gaseous SH(NEt2)⁺ (doublet, cation of: (diethylamido)hydridosulfur) was studied in ωB97X-D3(BJ), where its zero-point energy correction equals 4.083 eV.
Within ωB97X-D3(BJ), gaseous PMe2Ph⁺ (doublet, cation of: dimethyl(phenyl)phosphine) is found to have a zero-point energy correction of 4.581 eV.
gaseous CrH⁺ (quintet, cation of: chromium monohydride) was studied in ωB97X-D3(BJ), where its zero-point energy correction equals 0.113 eV and its vibrational constant ωe equals 1818 cm^-1.
gaseous ZrH(NHMe)3⁻ (doublet, anion of: hydridotris(methylamido)zirconium) was studied in ωB97X-D3(BJ) (remark: the ion is at best metastable), where its zero-point energy correction equals 4.397 eV.
Within ωB97X-D3(BJ), gaseous TiCpF (name: (cyclopentadienyl)fluorotitanium) is found to have a zero-point energy correction of 2.332 eV.
Within ωB97X-D3(BJ), gaseous SiF(NHMe) (name: fluoro(methylamido)silicon) is found to have a zero-point energy correction of 1.578 eV, an ω_min (harmonic) of 145 cm^-1 and a highest vibrational frequency in the harmonic approximation of 3602 cm^-1.
gaseous SiMe2I (name: iododimethylsilicon) was studied in ωB97X-D3(BJ), where its zero-point energy correction equals 2.038 eV.
gaseous ZrCp2Cl (name: chlorobis(cyclopentadienyl)zirconium) was studied in ωB97X-D3(BJ), where its zero-point energy correction equals 4.666 eV.
Within ωB97X-D3(BJ), gaseous SnMe3(NCO) (name: (isocyanato)trimethyltin) is found to have a zero-point energy correction of 3.320 eV.
gaseous OsOCl3⁺ (triplet, cation of: trichlorooxoosmium) was studied in ωB97X-D3(BJ), where its zero-point energy correction equals 0.206 eV, its ω_min (harmonic) equals 101 cm^-1 and its highest vibrational frequency in the harmonic approximation equals 1091 cm^-1.
Within ωB97X-D3(BJ), gaseous SnMe3(NHMe)⁺ (doublet, cation of: trimethyl(methylamido)tin) is found to have a zero-point energy correction of 4.394 eV.
Within ωB97X-D3(BJ), gaseous SiCl3(OAc) (name: (acetato)trichlorosilane) is found to have a zero-point energy correction of 1.587 eV.
gaseous IF3 (name: iodine trifluoride) was studied in ωB97X-D3(BJ), where its zero-point energy correction equals 0.161 eV.
gaseous InMe(SiMe3)⁻ (singlet, anion of: methyl(trimethylsilyl)indium) was studied in ωB97X-D3(BJ), where its zero-point energy correction equals 3.924 eV.
gaseous Mo(cod) (name: (1,5-cyclooctadiene)molybdenum) was studied in ωB97X-D3(BJ), where its zero-point energy correction equals 4.924 eV.
gaseous Ta(O)Me⁺ (doublet, cation of: methyloxotantalum) was studied in ωB97X-D3(BJ), where its zero-point energy correction equals 1.019 eV, its ω_min (harmonic) equals 116 cm^-1 and its highest vibrational frequency in the harmonic approximation equals 3131 cm^-1.